DFT results

Q: What does r2SCAN give for NiRhAs in P4/nmm?
A: The real part of the dielectric constant at a wavelength of 633 nm is 4.3 and the Im(ε) at 633 nm is 23.

Q: What does HSE06 give for Li8CoO5F in P1, No. 1?
A: The calculated lowest direct bandgap is 3.39 eV.

Task: estimate the r2SCAN result for BaAuSeF in Cmme, No. 67.
Answer: pressure coefficient of the band gap dE_g/dP -17.6 meV/GPa, calculated ∂Eg/∂(ln V) 0.87 eV, calculated change in the smallest direct energy gap per unit volumetric strain 0.77 eV and bulk modulus under hydrostatic loading 49.3 GPa

Task: estimate the r2SCAN+U result for MnCrGeF6 in Cc, No. 9.
Answer: mean Mn spin moment together with the spin it induces in its surroundings 5 Bohr magnetons and mean Cr spin moment together with the spin it induces in its surroundings 4 Bohr magnetons

Q: What does r2SCAN+rVV10 give for Rb3CeTh2Se6 in C2/m, No. 12?
A: The ΔHf is -1.8 eV per atom.

Q: What does r2SCAN+U give for MgCo2V2O8 in C2/m, No. 12?
A: The pressure coefficient of the band gap dE_g/dP is -20.7 meV/GPa, the calculated ∂Eg/∂(ln V) is 2.77 eV, the calculated change in the smallest direct energy gap per unit volumetric strain is 2.38 eV, the logarithmic volume derivative of the magnetic moment is 0.06 and the bulk modulus under hydrostatic loading is 134 GPa.

Q: What does r2SCAN give for Ni3GeS in Pmc21, No. 26?
A: The ΔHf is -0.3 eV per atom.

Q: What does r2SCAN give for WMo2NiB3 in Cmcm, No. 63?
A: The unscreened plasma frequency is 3.92 eV, the rms Fermi velocity ⟨v_F²⟩^(1/2) is 4.26 ×10⁵ m/s, the λ × ρ0 is 14.8 ×10⁻¹⁶ Ω m², the plasma frequency along the direction where it is lowest is 3.57 eV, the maximum Drude plasma frequency is 4.10 eV and the best-axis ρλ is 13.5 ×10⁻¹⁶ Ω m².

Q: What does r2SCAN give for Ba2RhZn4 in I4/mmm?
A: The reflectivity for light of wavelength 450 nm is 37 %, the reflectivity for light of wavelength 550 nm is 37 %, the reflectivity for light of wavelength 633 nm is 37 % and the reflectivity for light of wavelength 650 nm is 37 %.

Q: What does r2SCAN+SOC give for C2H8Cl2N4O2Zn in P-1?
A: The valence-band spin splitting Δv is 0.00 meV, the linear spin-splitting coefficient for holes is 0.00 eV Å, the conduction band spin-splitting energy is 0.00 meV and the conduction-band spin-splitting constant α is 0.00 eV Å.

Task: estimate the r2SCAN+SOC result for K2LiVO4 in C2/m, No. 12.
Answer: SOC-corrected r2SCAN band gap 4.39 eV

Task: estimate the r2SCAN+rVV10 result for KFeNbTe3 in P21/m, No. 11.
Answer: D(EF) with spin-orbit interaction 0.09 per eV per atom

Task: estimate the r2SCAN result for the 121Sb Mössbauer spectrum of Ca2Pt2Sb in C2/c.
Answer: antimony isomer shift referenced to InSb 1.53 mm/s, nuclear quadrupole coupling constant of antimony -4.22 mm/s, EFG tensor eigenvalue Vzz for Sb 9.62 ×10²¹ V/m² and (Vxx − Vyy)/Vzz at the Sb site 0.72

Task: estimate the r2SCAN result for ZrVB4 in Pbam.
Answer: distance between nearest boron atoms 1.71 Å, distance between the nearest vanadium and boron atoms 2.25 Å and distance between the nearest zirconium and boron atoms 2.53 Å

Q: What does r2SCAN give for Cu19Ge16 in P1?
A: The DOS at EF is 0.35 per eV per atom.

Q: What does r2SCAN+rVV10 give for K5Eu3Cl12 in P-62m, No. 189?
A: The cell volume per atom is 30 Å3/atom.

Q: What does r2SCAN give for Ba4ScRe2O12 in R-3m, No. 166?
A: The distance between the nearest rhenium and oxygen atoms is 1.83 Å, the distance between the nearest scandium and oxygen atoms is 2.12 Å and the distance between the nearest barium and oxygen atoms is 2.79 Å.

Task: estimate the HSE06 result for Ba4CoTaO8 in Cmmm, No. 65.
Answer: max abs(m) in Co atomic spheres 3.04 Bohr magnetons and max abs(m) in O atomic spheres 0.23 Bohr magnetons

Q: What does r2SCAN give for CoNi6Sn in P-6m2?
A: The maximum ρλ over the transport axes is 12.4 ×10⁻¹⁶ Ω m² and the spin polarisation of the current is 73 %.

Task: estimate the r2SCAN shifted to the HSE06 gap result for strontium pentafluoroaluminate (SrAlF5) in P212121, No. 19.
Answer: n (E ∥ a, λ = 589 nm) 1.44, b-axis refractive index at 589 nm 1.44 and real part of the refractive index for E ∥ c at 589 nm 1.45

Q: What does r2SCAN give for Cs2KAsO4 in P21/m?
A: The EFG tensor eigenvalue Vzz for K is -1.88 ×10²¹ V/m², the (Vxx − Vyy)/Vzz at the K site is 0.59, the K quadrupolar coupling magnitude is 2.74 MHz, the highest zero-field quadrupole resonance frequency of the K nuclei is 1.44 MHz, the EFG tensor eigenvalue Vzz for As is -1.76 ×10²¹ V/m² and the (Vxx − Vyy)/Vzz at the As site is 0.38.

Task: estimate the r2SCAN result for Ca3Ga4Si2 in C2/m.
Answer: stiffness matrix element C11 98.4 GPa, stiffness matrix element C12 28.9 GPa, stiffness matrix element C13 33.8 GPa, stiffness matrix element C22 162 GPa, stiffness matrix element C23 35.5 GPa and stiffness matrix element C33 116 GPa

Task: estimate the r2SCAN+rVV10 result for TiVTe4 in C2/m, No. 12.
Answer: N_3d(EF) of Ti in states/(eV·Ti atom) 0.48, N_3d(EF) of V in states/(eV·V atom) 1.09, N_5s(EF) of Te in states/(eV·Te atom) 0.006 and N_5p(EF) of Te in states/(eV·Te atom) 0.27

Task: estimate the r2SCAN result for Sc3Ir4Al in Pmmm, No. 47.
Answer: real part of the dielectric constant at a wavelength of 633 nm -3.3 and Im(ε) at 633 nm 15